Computed values

According to r²SCAN, an O dopant on a N site (ON) in La$_{2}$NiN$_{2}$ (I4/mmm) (1 in every 10 substituted) (remark: doubtful: the average over energy may be far from the value at the Fermi level itself, and can even change the other way) has a density of electronic states g(E) within roughly 0.4 eV on either side of the Fermi level of 0.237 states/eV per atom. At the HSE level, a neutral Nb-site vacancy (VNb) (site 5 of 6) in TaNb$_{6}$MoC$_{4}$ (P3m1) (48-atom simulation cell) shows a density of electronic states g(E) within roughly 0.4 eV on either side of the Fermi level of 0.329 states/eV per atom. At the HSE level, La$_{3}$Pd$_{2}$CuAl$_{3}$ (P31m) shows a density of electronic states g(E) within roughly 0.4 eV on either side of the Fermi level of 0.429 states/eV per atom. At the r²SCAN+D3(BJ)-ATM level, Ta$_{2}$TiSi$_{3}$C$_{6}$ (P3m1) shows a density of electronic states g(E) within roughly 0.4 eV on either side of the Fermi level of 0.289 states/eV per atom. At the GGA-PBEsol level, a neutral Mn vacancy (next to 2 Co, 1 Fe, 3 Mn and 6 Ni) in Mn2Fe3Co2Ni3 (Pm) (30-atom cell) (remark: doubtful) shows a density of electronic states g(E) within roughly 0.4 eV on either side of the Fermi level of 1.296 states/eV per atom, a near-E$_{F}$ spin polarization of 4.62 %, a total spin magnetic moment of the cell of 31.41 μ_B and a maximum local spin moment of 2.571 μ_B. According to vdW-DF2, a neutral P-on-As antisite (PAs) (site 3 of 3) in TaNb$_{5}$As$_{3}$P$_{3}$ (Imm2) (48-atom simulation cell) has a density of electronic states g(E) within roughly 0.4 eV on either side of the Fermi level of 0.290 states/eV per atom. At the r²SCAN level, a S dopant on an O site (SO) (next to 6 Cd) in ordered Cd$_{0.8}$Hg$_{0.2}$O (C2/m) (1 in every 15 substituted) shows a density of electronic states g(E) within roughly 0.4 eV on either side of the Fermi level of 0.273 states/eV per atom. At the GGA-PBEsol level, a Si dopant on a Ge site (SiGe) in BaIn$_{4}$Ge$_{2}$ (P4$_{2}$/mnm) (1 in every 8 substituted) shows a density of electronic states g(E) within roughly 0.4 eV on either side of the Fermi level of 0.465 states/eV per atom. According to BEEF-vdW, V substituting for Nb in Nb3Te4 (P63/m) (1 in 12) has a density of electronic states g(E) within roughly 0.4 eV on either side of the Fermi level of 0.497 states/eV per atom. At the r²SCAN level, a Zr dopant on a Ca site (ZrCa) in CaAu$_{2}$Al (R$\bar{3}$m) (1 in every 8 substituted) shows a density of electronic states g(E) within roughly 0.4 eV on either side of the Fermi level of 0.436 states/eV per atom. At the HSE level, a Ti dopant on a Ta site (TiTa) in MgTaNi$_{2}$ (P4/mmm) (1 in every 8 substituted) shows a density of electronic states g(E) within roughly 0.4 eV on either side of the Fermi level of 0.365 states/eV per atom. According to GGA-PBEsol, a P dopant on a C site (PC) (site 2 of 2) in W$_{4}$C$_{3}$ (I4/mmm) (1 in every 15 substituted) has a density of electronic states g(E) within roughly 0.4 eV on either side of the Fermi level of 0.427 states/eV per atom. At the LDA (VWN) level, La3Pt3InGaSn (Pm) shows a density of electronic states g(E) within roughly 0.4 eV on either side of the Fermi level of 0.580 states/eV per atom. At the HSE level, Sc$_{6}$PtSn$_{2}$ (P31m) shows a density of electronic states g(E) within roughly 0.4 eV on either side of the Fermi level of 0.782 states/eV per atom. According to HSE, a Zr dopant on a Hf site (ZrHf) in HfCoAl$_{2}$ (P4/mmm) (1 in every 8 substituted) has a density of electronic states g(E) within roughly 0.4 eV on either side of the Fermi level of 0.396 states/eV per atom and a maximum local spin moment of 1.407 μ_B. At the rev-vdW-DF2 level, ZrSnS$_{2}$Te$_{2}$ (P$\bar{3}$m1) shows a density of electronic states g(E) within roughly 0.4 eV on either side of the Fermi level of 0.536 states/eV per atom. According to GGA-PBEsol, an As dopant on a Ge site (AsGe) in YFe$_{2}$Ge$_{2}$ (I4/mmm) (10% As doping) has a density of electronic states g(E) within roughly 0.4 eV on either side of the Fermi level of 0.942 states/eV per atom, a near-E$_{F}$ spin polarization of -19.62 % and a maximum local spin moment of 0.629 μ_B. According to GGA-PBEsol, a Ni dopant on an Au site (NiAu) in UAu$_{2}$Sn (R$\bar{3}$m) (1 in every 16 substituted) has a density of electronic states g(E) within roughly 0.4 eV on either side of the Fermi level of 1.679 states/eV per atom, a near-E$_{F}$ spin polarization of 0.43 %, a total spin magnetic moment of the cell of 0.103 μ_B and a maximum local spin moment of 2.071 μ_B. At the r²SCAN+SOC level, a neutral Ir-site vacancy (VIr) (4-fold site) in Mo$_{2}$Ir$_{3}$B$_{5}$ (Imm2) (50-atom simulation cell) shows a density of electronic states g(E) within roughly 0.4 eV on either side of the Fermi level of 0.345 states/eV per atom. At the BLYP level, La2SnGe2 (P4/mbm) shows a density of electronic states g(E) within roughly 0.4 eV on either side of the Fermi level of 0.470 states/eV per atom. At the HSE level, the neutral Ba self-interstitial ($\mathrm{Ba_{i}}$) in Ba$_{2}$Pt$_{3}$Ga (Pmm2) (24-atom simulation cell) shows a density of electronic states g(E) within roughly 0.4 eV on either side of the Fermi level of 0.348 states/eV per atom. At the HSE level, an In dopant on a Ge site (InGe) in Sr$_{2}$Cu$_{3}$Ga$_{4}$Ge (P$\bar{4}$m2) (1 in every 4 substituted) shows a density of electronic states g(E) within roughly 0.4 eV on either side of the Fermi level of 0.332 states/eV per atom. According to GGA-PBEsol, an Al dopant on a Fe site (AlFe) in MnFe (P$\bar{6}$m2) (1 in every 18 substituted) has a density of electronic states g(E) within roughly 0.4 eV on either side of the Fermi level of 1.186 states/eV per atom. According to GGA-PBEsol, TaMoCo$_{5}$Al (Amm2) has a density of electronic states g(E) within roughly 0.4 eV on either side of the Fermi level of 0.850 states/eV per atom. At the GGA-PBEsol level, a neutral H interstitial defect ($\mathrm{H_{i}}$) in ZrAuZn$_{2}$ (F$\bar{4}$3m) (32-atom simulation cell) shows a density of electronic states g(E) within roughly 0.4 eV on either side of the Fermi level of 0.363 states/eV per atom. At the HSE level, a neutral Y-on-Sn antisite (YSn) in La$_{2}$YSn (P4/mmm) (32-atom simulation cell) shows a density of electronic states g(E) within roughly 0.4 eV on either side of the Fermi level of 0.969 states/eV per atom. According to GGA-PBEsol, a neutral Ti-on-Pd antisite (TiPd) in Ti$_{3}$Ir$_{2}$Pd (P4/mmm) (24-atom simulation cell) has a density of electronic states g(E) within roughly 0.4 eV on either side of the Fermi level of 1.089 states/eV per atom. According to HSE, CaY2Al9 (R-3m) has a density of electronic states g(E) within roughly 0.4 eV on either side of the Fermi level of 0.373 states/eV per atom. At the rVV10 level, Ge$_{3}$Bi$_{2}$S$_{6}$ (R3m) shows a density of electronic states g(E) within roughly 0.4 eV on either side of the Fermi level of 0.217 states/eV per atom. According to SOGGA, a neutral Mn-site vacancy (VMn) (6-fold site) in cubic Mn$_{7}$CdO$_{12}$ (40-atom simulation cell) has a density of electronic states g(E) within roughly 0.4 eV on either side of the Fermi level of 0.199 states/eV per atom, a near-E$_{F}$ spin polarization of 67.18 %, a total spin magnetic moment of the cell of 47 μ_B and a maximum local spin moment of 3.658 μ_B. At the rev-vdW-DF2 level, a Sb dopant on a W site (SbW) (site 2 of 4) in ordered WS$_{0.5}$Te$_{1.5}$ (Pm) (25% Sb doping) shows a density of electronic states g(E) within roughly 0.4 eV on either side of the Fermi level of 0.455 states/eV per atom. According to r²SCAN+SOC, a Zn dopant on a Pt site (ZnPt) (site 1 of 3) in Ba$_{2}$Pt$_{4}$Ga$_{3}$Sb (C222) (1 in every 12 substituted) has a density of electronic states g(E) within roughly 0.4 eV on either side of the Fermi level of 0.400 states/eV per atom.